Within AM05, TlFe6Ge (P4/mmm) is found to have a magnetization M of 1.7 μ_B/atom. Within mBEEF, Y2La3Al (P4/mmm) is found to have a formation energy per atom of -0.1 eV/atom. Within vdW-DF3-opt1, LaBr2 (lanthanum dibromide) (R3m) (+1.2% biaxial strain in the (0001) plane) is found to have a Fermi velocity averaged over the Fermi surface of 1.076 10⁵ m/s, an energy relative to the unstrained structure of 1.566 meV per atom and a mean in-plane normal stress in the tension-positive convention of 0.630 GPa. Within r2SCAN, CdK2SiTe4 (I-42m) (+1.2% shear strain between [110] and [001]) (remark: without LO-TO splitting) is found to have an ω_max(Γ) of 342 cm⁻¹. Within PET-OMat-S (machine-learned potential), IrRhBaSi2 (I-4m2) (remark: without LO-TO splitting) is found to have an ω_max(Γ) of 364 cm⁻¹. Pd5InGe (P4/mmm) was studied in PBEsol (remark: without LO-TO splitting), where its ω_max(Γ) equals 249 cm⁻¹. Ta2Ti2SeS (Imma) was studied in r2SCAN+D3(BJ)-ATM, where its formation energy per atom equals -1.0 eV/atom. Within r2SCAN, Ga3AlN4 (R3m) (-0.8% uniaxial strain along [11-20]) is found to have an energy relative to the unstrained structure of 0.693 meV per atom and an applied uniaxial stress (σ > 0 for tension) of -2.501 GPa.